DFT results

With r2SCAN+rVV10, we obtain for monoclinic K2GeSe3 (No. 12) a nearest neighbours (Ge–Se) of 2.30 Å and a nearest neighbours (K–Se) of 3.22 Å.

With r2SCAN, we obtain for hexagonal CsGdO2 (No. 194) a nearest neighbours (Gd–O) of 2.37 Å and a nearest neighbours (Cs–O) of 3.08 Å.

Calculations on orthorhombic CsMgNpF6 (No. 74) with r2SCAN+U yield a nearest neighbours (Mg–F) of 1.99 Å, a nearest neighbours (Np–F) of 2.35 Å and a nearest neighbours (Cs–F) of 3.01 Å.

With r2SCAN, we obtain for orthorhombic Ti5Ga2Si2 (No. 64) a nearest neighbours (Si–Si) of 2.38 Å, a nearest neighbours (Ti–Si) of 2.50 Å and a nearest neighbours (Ti–Ga) of 2.62 Å.

With r2SCAN+U+rVV10, we obtain for monoclinic LiMnInI4 (No. 11) a nearest neighbours (Mn–I) of 2.69 Å, a nearest neighbours (Li–I) of 2.76 Å and a nearest neighbours (In–I) of 3.51 Å.

Calculations on monoclinic MnPtSbO6 (No. 7) with r2SCAN+U yield a nearest neighbours (Mn–O) of 1.92 Å, a nearest neighbours (Pt–O) of 1.97 Å and a nearest neighbours (Sb–O) of 1.97 Å.

With r2SCAN, we obtain for Ca3Pd3Zn (Cmcm) a nearest neighbours (Pd–Zn) of 2.56 Å, a nearest neighbours (Pd–Pd) of 2.72 Å and a nearest neighbours (Ca–Pd) of 2.98 Å.

With r2SCAN+U, we obtain for triclinic Li2CdCrCl6 (No. 1) a nearest neighbours (Cr–Cl) of 2.41 Å, a nearest neighbours (Li–Cl) of 2.44 Å and a nearest neighbours (Cd–Cl) of 2.52 Å.